crystal  symmetry  system  functional  remark  result
beta-Si3N4  P63/m  In on Si's site, charge -3, In relaxed off the site, like an interstitial beside a vacancy  r²SCAN + T-matrix  not checked against measurements; the defect's scattering is probably a little low; a charged defect's resonance can depend on the cell's size; this method makes the pure crystal's conductivity far too high  lowest resonant phonon-scattering frequency (sharp or broad, from the scattering phase shifts) 2.7 THz
α-tin monoxide  -  N at the O position (N_O)  DD-RSH-CAM + a hydrogenic model with r²SCAN's band mass  an unsure finite-size correction; the host's gap may be too wide; this method missed its lab check  transition level below conduction band (0/-1) 0.45 eV
reaction Rh(acac)(CO)2* → Rh(CH3C(O)CHC(CH2)O)(CO)2* + H* on Rh(211) precovered with 11.2 H per nm²  -  1.78 nm² cell, acac: acetylacetonate  harmonic transition-state theory on rev-vdW-DF2  this method missed its lab check on clean surfaces' barriers; the barrier may be too high, as the path starts above the reactants' lowest state; may be too fast, as any rise to the separated fragments isn't counted  log10 of the forward rate constant in s⁻¹ (200 °C) 5.0; log10 of the forward rate constant in s⁻¹ (300 °C) 6.3; log10 of the forward rate constant in s⁻¹ (400 °C) 7.1; log10 of the reaction probability per collision from the gas (300 °C, if the layer doesn't block it) 0.0
CH3CH(CH3)NH2 on the mixed cobalt/silicon-terminated CoSi2 (110) surface  -  -  rev-vdW-DF2  this method missed its lab check on binding energies  harmonic free energy of adsorption at 10 Pa (200 °C) 0.03 eV; harmonic free energy of adsorption at 10 Pa (300 °C) 0.29 eV; harmonic free energy of adsorption at 10 Pa (400 °C) 0.54 eV
amorphous In-Zn oxide (In:Zn = 1:3)  -  Zn atom (bonded to 4 O; 3.36 Å from the defect) at an O vacancy holding one H (charge +1; as H on metal; the missing O was bonded to 4 Zn; nearest metals Zn at 1.9 Å, Zn at 2.0 Å, Zn at 2.1 Å, Zn at 2.7 Å and Zn at 3.4 Å)  DFT (r2SCAN)  not checked against measurements; a learned potential made the glass; without the cell's charged background, about 0.2 eV higher per unit of positive charge; with the core hole its sign may differ  initial-state Zn 1s binding-energy shift (relative to its element's mean in the defect-free film) 0.45 eV; initial-state Zn 1s binding-energy shift (relative to the same atom without the defect) 0.12 eV
a-In–Ga–Zn–O with cation ratio In:Ga:Zn = 1:2:1  -  In atom (bonded to 5 O; 3.64 Å from the defect) at an O vacancy holding one H (charge +1; as H on metal; the missing O was bonded to 2 Ga and 1 Zn; nearest metals Ga at 1.6 Å, Zn at 2.6 Å, Ga at 2.7 Å, Ga at 2.9 Å and Ga at 3.1 Å)  DFT (r2SCAN)  not checked against measurements; a learned potential made the glass; without the cell's charged background, about 0.2 eV higher per unit of positive charge; with the core hole its sign may differ  initial-state In 1s binding-energy shift (relative to its element's mean in the defect-free film) -0.35 eV; initial-state In 1s binding-energy shift (relative to the same atom without the defect) 0.07 eV
a-BN (sp²)  -  reaction B-N + H2S → B-SH + H-N of one molecule with one B-N bond, in the reaction product formed at one typical 1.46 Å bond, where the attacked B had 3 N ligands and the departing N bound 3 B at 121° and 129° to that bond  r²SCAN+rVV10  the glass is a bond-switching model  distance from the attacked B to the leaving N 2.50 Å; distance from the attacked B to the molecule's S 1.80 Å; distance from the molecule's S to the transferred H 2.58 Å; distance from the leaving N to the transferred H 1.01 Å
amorphous In-Ga-Zn oxide (In:Ga:Zn = 3:2:1)  -  In atom (bonded to 6 O at 2.13 to 2.32 Å), defect-free, quenched sample 8  DFT (r2SCAN)  such values missed their lab check, which had only other elements; a learned potential made the glass  quadrupole coupling C_Q of ¹¹⁵In 192 MHz; field-gradient asymmetry η 0.39
Nb migration along the hcp Ru (10-12)[1-210] symmetric tilt GB  -  -  DFT-PBEsol  the same calculation in r2SCAN missed its lab check  segregation energy from its most stable site in bulk Ru (negative if bound) -0.62 eV
silicon  -  Au–Fe complex (Au_Si–Fe_i), charge 0, spin 3/2, about Cs symmetry, nucleus: Si with 4 Si at 2.34 to 2.35 Å, 4.74 Å from the atom with the most spin, mean of 2 alike  DD-PBE0 on HSE06 geometries  -  net spin on the atom (in its Voronoi cell) 0.025 electrons
polar orthorhombic ZrO2 (space group Pca2_1) with 6.25% of the cations replaced by Ca and 12.5% by Ta  -  σ = 0, Zr26Ta4Ca2O64 SQS (one configuration), monodomain, direction 1 = longest axis, direction 3 = +P defined from the fluorite structure  r²SCAN+rVV10  not checked against measurements  elastic constant C44 80 GPa; elastic constant C55 78 GPa; elastic constant C66 115 GPa
hexagonal tantalum disilicide  P6222  C40, tension ∥ [0001], all other σij = 0  DFT (r2SCAN)  past the first instability in r2SCAN  transverse strain (along [2-1-10], at 17.5% tensile strain) -2.6 %; transverse strain (along [2-1-10], at 20% tensile strain) -2.9 %; transverse strain (along [2-1-10], at 22.5% tensile strain) -3.3 %; transverse strain (along [2-1-10], at 25% tensile strain) -3.5 %
F-43m 3C-SiC with 1.56% S occupancy of the Si site (7.6×10²⁰ cm⁻³)  -  periodic impurity array (q = 0), undoped r2SCAN latt. params., site sym. -43m, w/o SOC  DFT (r2SCAN)  not checked against measurements; another form is close in energy, and other methods may prefer it  Fermi level above the conduction band edge (undoped host with as many electrons in jellium) 0.644 eV
beta-Ga2O3  C2/m  Al on Ga's site next to Ti on Ga's site, charge 0, spin 1/2, on the Ga site with 6 O at a mean 2.00 Å and the Ga site with 6 O at a mean 2.00 Å, about C1 symmetry, nucleus: Ga with 4 O at 1.83 to 1.87 Å, 3.29 Å from the atom with the most spin  DD-PBE0 on HSE06 geometries  -  net spin on the atom (in its Voronoi cell) 0.003 electrons
a single Ge adatom on Cu(100)  -  -  transition-state theory on r²SCAN+rVV10  this method missed its lab check on barriers; the prefactor is assumed, and may be tenfold off  rate per path of exchange with a surface atom (25 °C) 0.23 s⁻¹; rate per path of exchange with a surface atom (100 °C) 110 s⁻¹; rate per path of exchange with a surface atom (250 °C) 110000 s⁻¹; rate per path of exchange with a surface atom (400 °C) 5.4e+06 s⁻¹
a-In-Ga-O (cation ratio In:Ga = 1:5)  -  Ga atom (bonded to 4 O; 2.68 Å from the defect) at interstitial H (charge -1; as a hydroxyl; nearest metals Ga at 2.4 Å, Ga at 2.6 Å, Ga at 2.7 Å, Ga at 2.7 Å and Ga at 2.8 Å)  HSE06 on r²SCAN geometries  such values missed their lab check; a learned potential made the glass; metals trap two of the electrons, and in HSE06 such forms are almost never as stable as charge +1  quadrupole coupling C_Q of ⁷¹Ga 18.6 MHz
O vacancy holding one H in amorphous Sn-Zn oxide (Sn:Zn = 1:2)  -  H bound to Zn/Sn at 1.72/1.87 Å, q = -1, no O closer to H than the one at 2.63 Å  DFT (r2SCAN)  a learned potential made the glass; this method's wavenumbers just missed their lab check  highest harmonic wavenumber of H 1508 cm-1; Bader charge of H -0.45 e
amorphous SiO2 with 1.4 free OH per nm²  -  etch step (*O)SiF3 + HF(g) + HF(g) → *OH + HF(g) + SiF4(g) (HF breaking the last Si-O back bond, with a second HF as the proton's relay; once the site has reacted with 2 HF), at the Si that starts bonded to F at 1.56, F at 1.57, F at 1.58 and O at 1.59 Å, whose 1.59 Å bond breaks, 1.45 nm² cell  HSE06-D3(BJ)//r²SCAN+rVV10 with a CCSD(T) cluster correction  r2SCAN+rVV10 missed its lab check on barriers; a higher saddle may lie on the way; one patch of a glass that a learned potential made; one site of one small amorphous model; the surface is metastable, as it has a lower form  activation barrier (from the adsorbed state) 1.32 eV; transition-state energy (relative to the separated reactants) 0.24 eV; reverse barrier (from the adsorbed products) 1.00 eV; overall barrier (largest rise from any state to a later one, desorption included) 1.32 eV
NH3(ads) → NH2(ads) + H(ads) on Mo(321) at a Cl precoverage of 7.2 nm⁻²  -  1.11 nm² of surface per periodic cell  optB88-vdW//rev-vdW-DF2  not checked against measurements  reaction energy (each species adsorbed separately) -0.62 eV
InAlP2  P-4m2  Mo on Al's site, with the pure elements as reservoirs  rev-vdW-DF2 with HSE06 band edges  not checked against measurements  formation energy with Fermi level in mid gap 3.03 eV; most stable charge with Fermi level in mid gap 0.00 e
TiTaN2  I41/amd  interstitial O, under 1 bar each of H2O and H2, if no compound forms  RPBE on rescaled r²SCAN geometries  not checked against measurements; the real crystal is probably full of vacancies, unlike this ideal one  log10 of the solubility in O atoms per host atom (100 °C) -51.5; log10 of the solubility in O atoms per host atom (400 °C) -29.7; log10 of the solubility in O atoms per host atom (800 °C) -19.4
pristine Al(111)  -  C atom (bonded to H and 2 C; one of 5 alike) of intact adsorbed aniline, coverage 0.91 × 10¹⁴ cm⁻²  r²SCAN ΔSCF on r²SCAN+rVV10 geometries  not checked against measurements  core-level C 1s binding-energy shift (relative to C bonded to H and 2 C in gaseous aniline, a mean over 5 such atoms, after adding the adsorbate-free surface's work function) -1.01 eV; initial-state part of the C 1s shift (relative to C bonded to H and 2 C in gaseous aniline, a mean over 5 such atoms, after adding the adsorbate-free surface's work function) 1.38 eV; final-state (screening) part of the C 1s shift (relative to C bonded to H and 2 C in gaseous aniline, a mean over 5 such atoms, after adding the adsorbate-free surface's work function) -2.39 eV
zinc oxide  -  Pd at the Zn position (Pd_Zn), charge -1, spin 1/2, about Cs symmetry, nucleus: O with 4 Zn at 1.98 to 1.99 Å, 3.09 Å from the atom with the most spin  hybrid DFT (HSE06)  -  isotropic ¹⁷O hyperfine coupling a -21.7 MHz; axial ¹⁷O hyperfine coupling b (A∥ = a + 2b) -3.20 MHz; quadrupole coupling eQVzz/h of ¹⁷O 0.53 MHz; field-gradient asymmetry η 0.04; net spin on the atom (in its Voronoi cell) 0.023 electrons; net s spin on the atom (in its PAW sphere) 0.003 electrons
a-In-Zn-O (cation ratio In:Zn = 1:5)  -  O atom (bonded to 4 Zn; 2.88 Å from the defect) at an O vacancy holding two H (charge +2; as one H on metal and a hydroxyl; the missing O was bonded to 4 Zn; nearest metals Zn at 1.7 Å, Zn at 2.0 Å, Zn at 2.2 Å, Zn at 2.6 Å and In at 3.1 Å)  DFT (r2SCAN)  such values missed their lab check; a learned potential made the glass; includes a lasting rearrangement of the glass  quadrupole coupling C_Q of ¹⁷O 3.90 MHz; field-gradient asymmetry η 0.26